DFT results

Q: What does PBEsol give for the asymmetric Σ11 (441)/(2̄2̄5) [11̄0] tilt grain boundary in face-centered cubic copper (remark: not checked against measurements; a lower structure may exist; the work of separation may be too high; may not be converged; may depend on the cell's size)?
A: The separation work is 3.17 J m-2.

Q: What does HSE06//r2SCAN+rVV10 give for the reaction H(g) → H(surface) on H/AlN(101̄0) with 2.2 H atoms nm⁻² adsorbed on the originally clean surface (surface unit cell of 0.93 nm²) (remark: not checked against measurements)?
A: The mean ΔE_rxn from zero up to this coverage is -3.11 eV.